PET-OMat-S (machine-learned potential) gives InB2AlN4 (P-4m2, no. 115) a formation energy of -0.49 eV/atom. MACE-MPA-0 (machine-learned potential) predicts that MoTiZr2Si8 (P2, no. 3) has a formation energy of -0.49 eV/atom. WC predicts that In3NP2 (P3m1) (remark: doubtful: it includes the strain energy of another functional's geometry) has a formation energy of 0.01 eV/atom. PET-OMat-S (machine-learned potential) gives AgLi2 (P6/mmm, no. 191) a formation energy of -0.18 eV/atom. LDA predicts that PtCo (P6_3/mmc, no. 194) has a formation energy of 0.02 eV/atom. Experimentally, PtCo (P4/mmm) has a formation enthalpy of -26.8 kJ/mol, or -0.139 eV/atom (ordered). PBEsol gives CuPtCo2 (Cm, no. 8) a formation energy of 0.03 eV/atom. LDA predicts that GeSnF4 (P4/nmm, no. 129) (remark: doubtful: it includes the strain energy of another functional's geometry) has a formation energy of -2.20 eV/atom. SevenNet-0 (machine-learned potential) predicts that Ge5HfN8 (F-43m) has a formation energy of -0.22 eV/atom. PBE+D3(BJ) gives Ta2Te3Se (P3m1, no. 156) a formation energy of -0.43 eV/atom. MACE-MPA-0 (machine-learned potential) predicts that Sn2CO6 (C222) (remark: doubtful: it relaxed to a cell whose proportions differ from the given one's by over 8%) has a formation energy of -1.23 eV/atom. MACE-MPA-0 (machine-learned potential) predicts that Ca2HgCdS4 (P3m1, no. 156) has a formation energy of -1.13 eV/atom. PBE+D3(BJ) gives LaIn6 (P4/nbm) (remark: doubtful: it includes the strain energy of another functional's geometry) a formation energy of -0.25 eV/atom. SevenNet-l3i5+D3(BJ) (machine-learned potential) predicts that Ti2N2Se (Cmc2_1, no. 36) has a formation energy of -1.19 eV/atom. PBEsol gives rock-salt SnAs (Fm-3m) a formation energy of -0.10 eV/atom. LAK predicts that BiTh2PTe2 (P-4m2, no. 115) (remark: doubtful: it includes the strain energy of another functional's geometry) has a formation energy of -1.00 eV/atom. PBE predicts that Ni3Si (Pm-3m) has a formation energy of -0.45 eV/atom. When it is measured, the formation enthalpy is -149 kJ/mol (298 K). PET-OMat-S (machine-learned potential) gives ZrGeSi4N8 (Pm, no. 6) a formation energy of -0.94 eV/atom. SevenNet-0 (machine-learned potential) predicts that YInN2 (Imm2) has a formation energy of -0.77 eV/atom. LDA gives MoTaS2Se2 (P3m1, no. 156) (remark: doubtful: it includes the strain energy of another functional's geometry) a formation energy of -0.97 eV/atom. LAK gives HfPbSb2S2 (P4mm, no. 99) (remark: doubtful: it includes the strain energy of another functional's geometry) a formation energy of -0.56 eV/atom. r2SCAN predicts that MnSb (F-43m, no. 216) (remark: doubtful: it includes the strain energy of another functional's geometry) has a formation energy of 0.09 eV/atom. Experimentally, MnSb (hexagonal, P63/mmc) has a formation enthalpy of -27.2 kJ/mol (298 K). PET-OMAD-S (machine-learned potential) predicts that NbP (P6_3/mmc, no. 194) (remark: doubtful: it relaxed to a cell whose proportions differ from the given one's by over 8%) has a formation energy of -0.88 eV/atom. PBE predicts that AlGa5As5Sb (P3m1, no. 156) has a formation energy of -0.31 eV/atom. PBEsol predicts that WSe3 (P-1, no. 2) has a formation energy of -0.07 eV/atom. PBE gives Sc2LuN3 (Immm, no. 71) a formation energy of -1.85 eV/atom. RPBE predicts that Fe4TeSeO12 (Cmmm, no. 65) (remark: doubtful: it includes the strain energy of another functional's geometry) has a formation energy of -0.79 eV/atom. r²SCAN+D3(BJ) gives Cd4Te3Se (P-43m, no. 215) (remark: doubtful: it includes the strain energy of another functional's geometry) a formation energy of -0.55 eV/atom. PBEsol gives CrTiN2 (Imma, no. 74) a formation energy of -1.26 eV/atom. PBE predicts that SnCo6GeSi (P-6, no. 174) has a formation energy of -0.05 eV/atom. PBE gives Ni4MnB2Ge (I4/mcm, no. 140) a formation energy of -0.20 eV/atom. LDA gives Cr2O3S3 (Cmm2) (remark: doubtful: it includes the strain energy of another functional's geometry) a formation energy of -0.93 eV/atom. rev-vdW-DF2 predicts that AlBP2 (C2/m, no. 12) has a formation energy of -0.06 eV/atom.